Calculated properties

When Mg3PtAl3Sn2 (P-62m) is calculated with r2SCAN, the orbital-resolved DOS at EF for Pt 5d (eV⁻¹ per Pt atom) is 0.033, the orbital-resolved DOS at EF for Al 3p (eV⁻¹ per Al atom) is 0.11, the orbital-resolved DOS at EF for Sn 5s (eV⁻¹ per Sn atom) is 0.007 and the orbital-resolved DOS at EF for Sn 5p (eV⁻¹ per Sn atom) is 0.35.
We ran r2SCAN on La3Au4Al7 (C2/m) and found that its orbital-resolved DOS at EF for La 5d (eV⁻¹ per La atom) is 0.66, its orbital-resolved DOS at EF for La 4f (eV⁻¹ per La atom) is 0.071, its orbital-resolved DOS at EF for Au 5d (eV⁻¹ per Au atom) is 0.075 and its orbital-resolved DOS at EF for Al 3p (eV⁻¹ per Al atom) is 0.29.